Compound & Space group & System & Method & Result \\
\hline
RuFrF$_{6}$(11$\bar{2}$0) surface & R$\bar{3}$m & 8.1 Å film & r²SCAN & γ$_{surf}$ 0.09 J/m^2 \\
ThNa$_{2}$P$_{2}$(11$\bar{2}$0) surface & P$\bar{3}$m1 & 10.9 Å film & HSE06 & average nearest-neighbor distance ⟨d$_{NN}$⟩ 2.810 angstrom; extent of the slab's atomic coordinates along the surface normal 9.162 angstrom; closest atom–atom distance 2.743 angstrom \\
GaYGe & P3m1 & neutral Ge monovacancy, 24-atom cell, from the pure elements & r²SCAN & formation energy 0.78 eV \\
Hf$_{4}$GePN$_{2}$(11$\bar{2}$0) surface & P$\bar{6}$m2 & 6.6 Å film & r²SCAN & DOS near E$_{F}$ (about ±0.2 eV) 0.521 states/eV per atom \\